Simulation summary

When NaAgTe (P6$_{3}$/mmc, #194) is calculated with DFT (PBEsol), the formation energy is -0.47 eV per atom. When ZnTaVO$_{6}$ (P1, #1) is calculated with hybrid DFT (HSE06), the formation energy is -2.37 eV per atom. When Ag$_{2}$InGaGeO$_{6}$ (C2, #5) is calculated with MACE-MPA-0+D3(BJ) (machine-learned potential), the formation energy is -1.39 eV per atom. We ran PET-MAD-S 1.6+D3(BJ) (machine-learned potential) on Rb$_{2}$TiCl$_{4}$Br$_{2}$ (I4/mmm, #139) and found that its formation energy is -2.10 eV per atom. When KRb3Sr4BiAs3 (I4mm) is calculated with r2SCAN+SOC, the formation energy is -0.93 eV per atom. When WVTe4 (P-6m2) is calculated with rVV10, the formation energy is -0.10 eV per atom. When TiMoSi2 (Immm) is calculated with DFT (PBEsol), the formation energy is -0.43 eV per atom. When Zr$_{5}$In (Cmmm, #65) is calculated with PET-OMat-S (machine-learned potential), the formation energy is -0.15 eV per atom.